{"compound": "Sr2ZnRhO6", "space_group": "Fm-3m", "method": "r2SCAN meta-GGA", "electron density of states mass [m_e]": 1.9, "effective density of conduction states at 300 K [per cm³]": 6.4e+19, "distance to the next conduction band of its spin [eV]": 0.39, "hole mass [m_e]": 1.6, "hole density of states mass [m_e]": 3.1, "effective density of valence states at 300 K [per cm³]": 1.4e+20}
{"compound": "La5Sn3P", "space_group": "P63/mcm", "method": "r2SCAN meta-GGA", "plasma frequency [eV]": 0.54, "rms Fermi velocity [×10⁵ m/s]": 1.93, "resistivity times mean free path [×10⁻¹⁶ Ω m²]": 348, "lowest plasma frequency [eV]": 0.50, "highest plasma frequency [eV]": 0.62, "resistivity times mean free path along best axis [×10⁻¹⁶ Ω m²]": 287}
{"compound": "MgW4O12", "space_group": "P1", "method": "r2SCAN+U", "mean Bader charge (Mg) [e]": 1.79, "mean Bader charge (W) [e]": 3.10, "mean Bader charge (O) [e]": -1.18}
{"compound": "BaLaAu3", "space_group": "Cmcm", "method": "r2SCAN meta-GGA", "formation energy [eV/atom]": -0.85}
{"compound": "La8Co3Ag2", "space_group": "P2/m", "method": "r2SCAN meta-GGA", "nearest neighbours (La–Co) [Å]": 2.28, "nearest neighbours (La–Ag) [Å]": 3.16}
{"compound": "Mg3Fe4V6O24", "space_group": "P-1", "method": "r2SCAN+U", "elastic constant (C11) [GPa]": 219, "elastic constant (C12) [GPa]": 67.8, "elastic constant (C13) [GPa]": 68.6, "elastic constant (C22) [GPa]": 158, "elastic constant (C23) [GPa]": 61.3, "elastic constant (C33) [GPa]": 135}
{"compound": "RbKUS4", "space_group": "Cmcm", "method": "HSE06 hybrid DFT", "computed band gap [eV]": 1.35}
{"compound": "Na3SnSi3O9F", "space_group": "C2/m", "method": "r2SCAN meta-GGA", "distance to the next valence band [eV]": 0.08}